DFT results

Li2US3 (C2/m) by r2SCAN -> C44 19.6 GPa, C55 20.3 GPa, C66 27.3 GPa, C15 5.6 GPa, C25 -4.5 GPa, C35 0.6 GPa
LaAuGa4 (P21/m) by r2SCAN -> 4s orbital population per Ga atom (occupied states) 1.2, EF-referenced center of mass of the occupied Ga 4s partial DOS -6.20 eV, 4p orbital population per Ga atom (occupied states) 1.9, EF-referenced center of mass of the occupied Ga 4p partial DOS -3.51 eV
HgAuUTe3 (Cmcm) by r2SCAN+rVV10 -> Au magnetic moment -0.04 Bohr magnetons, U magnetic moment 2.18 Bohr magnetons
Sr3Ni4Ir2 (C2/m) by r2SCAN -> minimum Ni–Ir interatomic distance 2.44 angstrom, nearest-neighbour Ni–Ni distance 2.44 angstrom, minimum Sr–Ni interatomic distance 2.85 angstrom
Ir2Zn3Ga (C2/c) by r2SCAN -> unscreened intraband plasma energy 3.98 eV, minimum Drude plasma frequency over polarization directions 3.42 eV, lowest bulk plasmon energy 14.76 eV, plasmonic figure of merit −ε′/ε″ at 633 nm 0.18, fraction of incident sunlight absorbed by an opaque specimen 43 %, luminous transmittance of a 10 nm thick film 38 %
ZrNi4Pd (F-43m) by r2SCAN -> C11 321 GPa, C12 142 GPa, C44 102 GPa
LaAu4Al8Si (I4/mmm) by r2SCAN -> mean imaginary part of the interband dielectric function from 800 to 2500 nm 30
HfRh4In3 (I4/mmm) by r2SCAN -> density of states at the Fermi level with spin-orbit coupling 0.38 per eV per atom
C11H12F6 (P-1) by r2SCAN+rVV10 -> 2p orbital population per C atom (occupied states) 2.6, centroid of the occupied C 2p PDOS (E_VBM = 0) -5.33 eV, 1s orbital population per H atom (occupied states) 0.7, centroid of the occupied H 1s PDOS (E_VBM = 0) -5.63 eV, 2p orbital population per F atom (occupied states) 5.1, centroid of the occupied F 2p PDOS (E_VBM = 0) -6.51 eV
C16H32CoN6O14 (P-1) by r2SCAN+rVV10 -> 2p orbital population per C atom (occupied states) 2.6, centroid of the occupied C 2p PDOS (E_VBM = 0) -5.88 eV, 2p orbital population per O atom (occupied states) 4.9, centroid of the occupied O 2p PDOS (E_VBM = 0) -5.04 eV
NbFe2Pt (P4/mmm) by r2SCAN -> mean Bader effective charge QB of Nb 1.22 e, mean Bader effective charge QB of Fe 0.09 e, mean Bader effective charge QB of Pt -1.39 e
La6HfO12 (R-3) by r2SCAN -> density of states at the Fermi level with spin-orbit coupling 0.48 per eV per atom, E_coh (SOC) 6.79 eV/atom
TiRhGe (P-62m) by r2SCAN -> electric field gradient Vzz at Ti 0.54 ×10²¹ V/m², EFG asymmetry (Ti) 0.36, Ti NQCC (absolute value) 3.24 MHz, highest zero-field quadrupole resonance frequency of the Ti nuclei 0.685 MHz, electric field gradient Vzz at Rh -1.36 ×10²¹ V/m², EFG asymmetry (Rh) 0.54
LaRh4Ir2 (I4/mmm) by r2SCAN -> bulk resistivity times mean free path along the axis where the product is largest 9.99 ×10⁻¹⁶ Ω m²
AsHSe2 (P-1) by r2SCAN+rVV10 -> H NQCC (absolute value) 0.113 MHz, highest zero-field quadrupole resonance frequency of the H nuclei 0.088 MHz
CuPaSn2S5 (Cmc21) by r2SCAN+rVV10 -> mean Bader effective charge QB of Cu 0.52 e, mean Bader effective charge QB of Pa 2.27 e, mean Bader effective charge QB of Sn 1.07 e, mean Bader effective charge QB of S -0.99 e
Rb2BaU2O7 (I4/mmm) by HSE06 -> calculated band gap 3.75 eV
WRu3 (P63/mmc), 99Ru Mössbauer spectrum by r2SCAN -> Ru isomer shift δ (vs. Ru metal) 0.04 mm/s, eQV_zz(Ru) -0.18 mm/s, electric field gradient Vzz at Ru -2.33 ×10²¹ V/m², EFG asymmetry (Ru) 0.41
Y2AlSnC (P4/mmm) by r2SCAN -> mean Bader effective charge QB of Y 1.63 e, mean Bader effective charge QB of Al 1.36 e, mean Bader effective charge QB of Sn -1.81 e, mean Bader effective charge QB of C -2.82 e
Cs4AuI7 (C2/m) by r2SCAN+rVV10 -> minimum Au–I interatomic distance 2.62 angstrom, nearest-neighbour I–I distance 3.07 angstrom, minimum Cs–I interatomic distance 3.70 angstrom
TiNb5Rh6 (Immm) by r2SCAN -> N_3d(EF) of Ti in states/(eV·Ti atom) 0.32, N_4d(EF) of Nb in states/(eV·Nb atom) 0.88, N_4d(EF) of Rh in states/(eV·Rh atom) 0.50
LaY4Te6 (Cmcm) by r2SCAN+rVV10 -> average volume per atom 31.1 A^3/atom
AgAl4 (I4/mmm) by r2SCAN -> wavelength at the reflectance minimum 700 nm, reflectivity at the dip wavelength 80 %
HfO2 (C2/m) by r2SCAN -> 5d orbital population per Hf atom (occupied states) 1.7, centroid of the occupied Hf 5d PDOS (E_VBM = 0) -2.96 eV, 2p orbital population per O atom (occupied states) 4.9, centroid of the occupied O 2p PDOS (E_VBM = 0) -1.99 eV